Calculated properties

PBE0-D3(BJ)/SMD//B3LYP-D4 predicts that the wet-etch step in which HF in water breaks the Ge-O bond of Ge(OH)3-OSiH3 (cluster model of the oxide formed on SiGe) (no explicit water beyond the model, etchant concentration 1 mol·L⁻¹, secondary associative path (not the lowest found)) (remark: this method missed its lab check) has a ΔG‡(25 °C, largest rise from reactants or any earlier minimum) of 75.5 kJ/mol.

rev-vdW-DF2 gives H_Al in Al3Ti(110) (Al-terminated, top-plane site) (including vacancy formation, with H sitting at the side of the vacancy) a height of H relative to the top atomic plane of the clean surface of 0.38 angstrom, an off-site displacement of H of 1.83 angstrom, a H–Al nearest-neighbour distance of 1.71 angstrom, a H–Ti nearest-neighbour distance of 1.96 angstrom, a Bader charge on H of -0.70 e and a Δr_max (host atoms) of 0.17 angstrom.

HSE06 on r²SCAN geometries gives InSb (F-43m) with Si on 6.25% of the In sites (9.0×10²⁰ cm⁻³) (periodic array of neutral dopants, at the undoped r2SCAN+rVV10 lattice, no spin-orbit coupling) (remark: this method missed its lab check) a band-filling shift of the absorption edge for as many electrons in the rigid bands of the dopant-free host of 1.222 eV, an optical effective mass of the undoped host in the rigid-band approximation at the same electron concentration of 0.201 m0 and an unscreened ħω_p (undoped host, rigid bands, same electron concentration) of 2.49 eV.

PBEsol gives a 4-atom Pd cluster adsorbed on Si(111) whose top Si atoms each carry one CH3 (most stable configuration found, no reaction with the surface) (remark: the same calculation in r2SCAN+rVV10 missed its lab check; an atom lies within the surface; the lowest form lies wholly beneath the top layer; the flat form isn't level) an energy per metal atom referenced to the bulk phase of the metal of 0.23 eV and an Eb/n relative to isolated gas-phase atoms (positive = bound) of 4.22 eV.

binary-encounter-Bethe (BEB) theory on G0W0 levels//ωB97X-D3(BJ) predicts that gaseous RuF2 (name: ruthenium difluoride) (remark: not checked against measurements) has a total electron impact ionisation cross-section at 12 eV of 0.143 Å², a total electron impact ionisation cross-section at 15 eV of 0.711 Å², a total electron impact ionisation cross-section at 20 eV of 2.28 Å², a total electron impact ionisation cross-section at 30 eV of 4.56 Å², a total electron impact ionisation cross-section at 50 eV of 6.69 Å² and a total electron impact ionisation cross-section at 70 eV of 7.49 Å².

HSE06 ΔSCF on r²SCAN geometries predicts that the P–Se complex (P_In–Se_P) in zinc-blende InP [F-43m] (charge +1, atom: Se with 3 In at 2.61 to 2.62 Å and 1 P at 3.12 Å, part of the defect) (remark: such values missed their lab check, which had only other elements; one k-point can split like atoms by about 0.3 eV) has a Se 3d BE shift referenced to the selenium-on-phosphorus defect with charge +1 of -0.86 eV.

PBEsol on r²SCAN+rVV10 geometries gives a wurtzite Al0.67Sc0.33N(0001) film sandwiched between two Mo(110) electrodes under short-circuit boundary conditions (8 cation planes thick, ordered alloy with zigzag chains of the rarer cation, bcc Mo strained to fit the film, abrupt single-domain model, with 1/3 N added for each outermost cation at its top interface, polarized away from the top interface) (remark: not checked against measurements; an electrode reconstructed) a Δ(E_CBM − EF) at the top interface relative to the stoichiometric termination of 0.10 eV.

HSE06 on r²SCAN geometries gives an O atom (bonded to 4 Ga; to 3 Ga without the defect; 2.64 Å from the defect) at an O vacancy (charge +2; the missing O was bonded to 3 Ga; nearest metals Ga at 1.9 Å, Ga at 1.9 Å, Ga at 2.0 Å, Ga at 3.1 Å and Ga at 3.2 Å) in am-Ga2O3 (remark: such values missed their lab check; a learned potential made the glass) a ¹⁷O QCC (C_Q) of 4.98 MHz.

ωB97M-V/C-PCM//B3LYP-D4 with no outer waters gives the aqueous ligand exchange [Ce(H2O)8]³⁺ + C5H7NO4²⁻ → [Ce(C5H7NO4)(H2O)5]⁺ + 3 H2O (ligand, in any protonation state: L-glutamate) (remark: the same calculation in ωB97M-V/SMD missed its lab check) a binding constant expressed as log10 K at 25 °C of 31.8.

rev-vdW-DF2 predicts that monolayer WS2 with an adsorbed Zn_6 cluster (adsorption only, no surface reaction) (remark: the same calculation in r2SCAN+rVV10 missed its lab check; a larger cell may hold a lower, longer shape) has an energy of the non-flat (heaped or upright) geometry referenced to the flat-lying geometry of 0.20 eV.

HSE06 gives the Ga–Ti complex (Ga_Mg–Ti_Mg) in rock-salt MgO (charge 0, spin 1/2, about C2v symmetry, nucleus: Ti with 6 O at 2.05 to 2.34 Å, part of the defect and with the most spin) (remark: transition-metal guests' couplings missed their lab check; this charge is never the stable one; much of the isotropic part may be the PAW potential's error; the orbital term is left out, and may be large) a ⁴⁷Ti isotropic hyperfine coupling constant of 35.4 MHz.

r2SCAN predicts that the F–N complex (F_O–N_O) in anatase (TiO2) (charge 0, Cs symmetry, atom: the defect's F, with 3 Ti, 1 O and 1 N as neighbours) has a maximum eigenvalue of the atom's 3×3 on-site Hessian block (all other atoms frozen) of 15.5 eV/Å², a middle eigenvalue of the on-site force-constant matrix with all other atoms held fixed of 5.05 eV/Å² and a minimum principal value of the onsite force-constant tensor Φii (all other atoms clamped) of 2.65 eV/Å².

r2SCAN predicts that the F-decorated V_N near the interface between SiO2 and GaN(1-100) (0.5 Å from interface 1 on the GaN side) (remark: one site in one model; shallow levels aren't counted) has a q(EF = E_VBM), GaN of 2 e and a stable charge state at the CBM of GaN of 0.00 e.

r²SCAN+rVV10//rev-vdW-DF2 gives SiH3CH3* → CH3* + SiH3* on tetragonal MoSi2(112) (Si-terminated) with 4.0 PF3/nm² preadsorbed (1.24 nm² of surface per periodic cell) (remark: the same calculation in rev-vdW-DF2 missed its lab check on clean surfaces' barriers; the surface itself rearranges; the layer rearranges into a lower form than its reference; the layer has a lower arrangement that the search missed; counts from the reactant's rearranged layer; the top may be too high, as its layer is in a higher form than the reactant's; the search may have missed a lower arrangement of the layer; only an estimate, as no saddle converged) an activation barrier relative to the adsorbed reactant of 2.38 eV.

r2SCAN predicts that an O atom (bonded to 2 Ga and 1 Zn; 2.76 Å from the defect) at interstitial H (charge -1; as a hydroxyl; nearest metals Ga at 2.4 Å, Ga at 2.6 Å, Zn at 2.6 Å, Zn at 2.8 Å and Zn at 3.0 Å) in Ga-Zn-O in the amorphous phase (Ga:Zn at. ratio 1:2) (remark: such values missed their lab check; a learned potential made the glass; metals trap two of the electrons, and in HSE06 such forms are almost never as stable as charge +1) has a ¹⁷O QCC (C_Q) of 4.98 MHz and an asymmetry ηQ of the quadrupole coupling tensor of 0.82.

r2SCAN gives an O atom (bonded to 3 In at 2.06 to 2.10 Å) in In-Ga-O in the amorphous phase (In:Ga at. ratio 2:1) (non-defective cell, melt-quench realization 6) (remark: such values missed their lab check; a learned potential made the glass) a ¹⁷O QCC (C_Q) of 5.08 MHz and an asymmetry ηQ of the quadrupole coupling tensor of 0.19.